Calculated properties

When P4/mmm TiAl(110) on Fdd2 Ba3P4(110) is calculated with r²SCAN+rVV10 (remark: this method failed a lab check: work of separation), the ideal work of separation is 1.15 J/m2.
We ran r²SCAN+rVV10 on the interface between Pt(111) and orthorhombic perovskite-structured YAlO$_{3}$(100) (remark: this method failed a lab check: a work of adhesion's change between two substrates) and found that its ideal work of separation is 1.42 J/m2, its interfacial work of adhesion (bounded above by 2γ of the metal) is 1.42 J/m2 and its contact angle is 109 °.
When PbHfO$_{3}$/Sr$_{0.5}$Ca$_{0.5}$Zr$_{0.25}$Ti$_{0.75}$O$_{3}$, coherently strained to (001)-oriented KTaO$_{3}$ is calculated with a dielectric-dependent hybrid + spin-orbit coupling, the VBM of PbHfO$_{3}$ relative to Sr$_{0.5}$Ca$_{0.5}$Zr$_{0.25}$Ti$_{0.75}$O$_{3}$ is 0.876 eV, the computed energy gap of PbHfO$_{3}$ is 3.05 eV and the computed energy gap of Sr$_{0.5}$Ca$_{0.5}$Zr$_{0.25}$Ti$_{0.75}$O$_{3}$ is 3.84 eV.
We ran HSE06 + spin-orbit coupling on Al0.5625Ga0.4375N/GaN on GaN(0001) (remark: this method failed a lab check: barrier for holes) and found that its VBM of Al$_{0.5625}$Ga$_{0.4375}$N relative to GaN is -0.347 eV.